First-principles data

compound, symmetry, case, method, remark, result
V₆C₃N, R3, -, PBEsol+DMFT, -, long-time d-shell moment in the paramagnet (maximum over sites) 0.164 μ_B; max. instantaneous d moment 1.790 μ_B; quasiparticle mass enhancement 1.269
half-Heusler RuTaSb, -, -, PBEsol+DMFT, -, long-time d-shell moment in the paramagnet (maximum over sites) 0.000 μ_B; max. instantaneous d moment 1.439 μ_B
TiAsH, F4̄3m, -, PBEsol+DMFT, -, long-time d-shell moment in the paramagnet (maximum over sites) 0.172 μ_B; max. instantaneous d moment 1.553 μ_B; quasiparticle mass enhancement 1.199
BiNi₂PTe₂, Pm, -, PBEsol+DMFT, -, long-time d-shell moment in the paramagnet (maximum over sites) 0.041 μ_B; max. instantaneous d moment 0.998 μ_B; quasiparticle mass enhancement 1.088
CrZrN, P4/nmm, -, PBEsol+DMFT, -, long-time d-shell moment in the paramagnet (maximum over sites) 0.394 μ_B; max. instantaneous d moment 2.057 μ_B; quasiparticle mass enhancement 1.419
TiN, Pm-3m, -, PBEsol+DMFT, -, long-time d-shell moment in the paramagnet (maximum over sites) 0.127 μ_B; max. instantaneous d moment 1.438 μ_B; quasiparticle mass enhancement 1.136
VRbBr₃, P6₃/mmc, -, PBEsol+DMFT, not the ground state, long-time d-shell moment in the paramagnet (maximum over sites) 2.966 μ_B; max. instantaneous d moment 3.051 μ_B
TiAsPS₆, R3, -, PBEsol+DMFT, -, long-time d-shell moment in the paramagnet (maximum over sites) 0.004 μ_B; max. instantaneous d moment 1.438 μ_B
Ni₃Ir₃CrV, P6̄m2, -, PBEsol+DMFT, -, long-time d-shell moment in the paramagnet (maximum over sites) 1.247 μ_B; max. instantaneous d moment 2.420 μ_B; quasiparticle mass enhancement 1.719
MoW₂Si, P4₂/mmc, -, PBEsol+DMFT, -, long-time d-shell moment in the paramagnet (maximum over sites) 0.017 μ_B; max. instantaneous d moment 1.731 μ_B; quasiparticle mass enhancement 1.032
TiTa2Mn3, P4/mmm, -, PBEsol+DMFT, -, long-time d-shell moment in the paramagnet (maximum over sites) 0.244 μ_B; max. instantaneous d moment 1.842 μ_B; quasiparticle mass enhancement 1.323
LiVTe2, P63/mmc, -, PBEsol+DMFT, -, long-time d-shell moment in the paramagnet (maximum over sites) 0.429 μ_B; max. instantaneous d moment 2.095 μ_B
MoHf₂SiC₄, P3m1, uniaxial strain ∥ [11̄00]: +1.5%, PBEsol+DMFT, -, long-time d-shell moment in the paramagnet (maximum over sites) 0.209 μ_B; max. instantaneous d moment 1.733 μ_B; quasiparticle mass enhancement 1.145
alpha-molybdenum ditelluride, -, -, PBEsol+DMFT, -, long-time d-shell moment in the paramagnet (maximum over sites) 0.000 μ_B; max. instantaneous d moment 1.787 μ_B
Fe₂MnSi₃, Cmmm, fixed MnFe₂Ge₃ cell, PBEsol+DMFT, -, long-time d-shell moment in the paramagnet (maximum over sites) 2.249 μ_B; max. instantaneous d moment 2.747 μ_B
NiHfC, P6̄2m, -, PBEsol+DMFT, -, long-time d-shell moment in the paramagnet (maximum over sites) 0.038 μ_B; max. instantaneous d moment 1.044 μ_B; quasiparticle mass enhancement 1.133